Simulation summary

Formula  Functional  Result
Cs(110) grown on CuAlSe2(101)  r2SCAN+rVV10  minimum atom–atom distance between film and substrate 3.28 Å; interface dipole barrier -1.93 eV
BeTe(100) grown on PdP2O6(010)  r2SCAN+rVV10  minimum atom–atom distance between film and substrate 1.49 Å
Ti5Al2C3(0001) grown on SiGe(110)  r2SCAN+rVV10  minimum atom–atom distance between film and substrate 2.46 Å; interface dipole barrier -0.01 eV
Fm-3m InTe(111) on P-3m1 CaZn2P2(10-11)  r2SCAN+rVV10  minimum atom–atom distance between film and substrate 2.66 Å; interface dipole barrier 0.12 eV
Cu6Sn5(100) grown on Ca2Si(001)  r2SCAN+rVV10  minimum atom–atom distance between film and substrate 2.31 Å; interface dipole barrier 1.89 eV
TaC(100) grown on SrP(10-10)  r2SCAN+rVV10  minimum atom–atom distance between film and substrate 2.66 Å; interface dipole barrier 1.27 eV
P6/mmm YbSi2(11-20) on R-3m RbLuSe2(0001)  r2SCAN+rVV10  minimum atom–atom distance between film and substrate 3.58 Å; interface dipole barrier 2.38 eV
Ru(0001) grown on hexagonal MoTe2(0001)  r2SCAN+rVV10  minimum atom–atom distance between film and substrate 2.62 Å; interface dipole barrier 0.77 eV
La10Si8O3(10-10) grown on Sr3P2O8(0001)  r2SCAN+rVV10  minimum atom–atom distance between film and substrate 2.49 Å; interface dipole barrier 2.51 eV
Tc(10-11) grown on Cu2CdSnS4(103)  r2SCAN+rVV10  minimum atom–atom distance between film and substrate 2.30 Å; interface dipole barrier -0.46 eV
MoP(10-10) grown on Rb2P3(111)  r2SCAN+rVV10  minimum atom–atom distance between film and substrate 2.70 Å; interface dipole barrier 2.91 eV
TiAl(110) grown on LaBr3(10-11)  r2SCAN+rVV10  minimum atom–atom distance between film and substrate 2.55 Å; interface dipole barrier -0.16 eV
P6/mmm VB2(10-11) on Pmc21 AlInN2(010) [wurtzite (10-10)]  r2SCAN+rVV10  minimum atom–atom distance between film and substrate 1.56 Å; interface dipole barrier 0.79 eV
ScGe(111) grown on ZrSe2(0001)  r2SCAN+rVV10  minimum atom–atom distance between film and substrate 2.69 Å; interface dipole barrier -1.07 eV
Th(100) grown on LiC(011)  r2SCAN+rVV10  minimum atom–atom distance between film and substrate 2.58 Å; interface dipole barrier 1.05 eV
BaMoO3(110) grown on ferroelectric orthorhombic ZrO2(110)  r2SCAN+rVV10  minimum atom–atom distance between film and substrate 2.00 Å; interface dipole barrier 0.00 eV
PdAs2(111) grown on La2O2Se(0001)  r2SCAN+rVV10  minimum atom–atom distance between film and substrate 2.16 Å; interface dipole barrier 1.20 eV
LaSb(100) grown on SnS2(0001)  r2SCAN+rVV10  minimum atom–atom distance between film and substrate 2.96 Å; interface dipole barrier -1.39 eV
AlTi4N3(0001) grown on InGaP2(100) [zincblende (110)]  r2SCAN+rVV10  minimum atom–atom distance between film and substrate 2.35 Å; interface dipole barrier 0.29 eV
Im-3m W(110) on Fm-3m HgF2(110)  r2SCAN+rVV10  minimum atom–atom distance between film and substrate 1.93 Å; interface dipole barrier -0.89 eV
P4/mmm MnPt(001) on Fm-3m BaS(100)  r2SCAN+rVV10  minimum atom–atom distance between film and substrate 2.68 Å; interface dipole barrier 2.31 eV
Mo(100) grown on ferroelectric orthorhombic ZrO2(100)  r2SCAN+rVV10  minimum atom–atom distance between film and substrate 2.02 Å; interface dipole barrier -0.63 eV
P4/mmm TiAl(101) on Pnma GdScO3(110)  r2SCAN+rVV10  minimum atom–atom distance between film and substrate 1.90 Å; interface dipole barrier 1.37 eV
Ag(111) grown on Mg2V2O7(010)  r2SCAN+rVV10  minimum atom–atom distance between film and substrate 2.32 Å; interface dipole barrier -0.49 eV
Cu3Al(001) grown on SrCuAs(0001)  r2SCAN+rVV10  minimum atom–atom distance between film and substrate 3.15 Å; interface dipole barrier 2.47 eV
BaO(100) grown on SiO2(001) [P41212]  r2SCAN+rVV10  minimum atom–atom distance between film and substrate 1.59 Å
Cmcm VB(010) on P42/nmc HfO2(100)  r2SCAN+rVV10  minimum atom–atom distance between film and substrate 1.91 Å; interface dipole barrier 0.96 eV
NiSi2(111) grown on hexagonal Si3N4(0001)  r2SCAN+rVV10  minimum atom–atom distance between film and substrate 1.78 Å; interface dipole barrier 0.52 eV
CuAl(001) grown on CrN(100)  r2SCAN+rVV10  minimum atom–atom distance between film and substrate 1.90 Å; interface dipole barrier 0.24 eV
I4/mmm ZrH2(101) on R32 Ga7Te10(01-12)  r2SCAN+rVV10  minimum atom–atom distance between film and substrate 2.16 Å; interface dipole barrier -1.33 eV
MoSi2(001) grown on LaBO3(101)  r2SCAN+rVV10  minimum atom–atom distance between film and substrate 1.74 Å; interface dipole barrier 1.89 eV
NbRu(101) grown on Cu2HgSiTe4(001)  r2SCAN+rVV10  minimum atom–atom distance between film and substrate 2.58 Å; interface dipole barrier -0.11 eV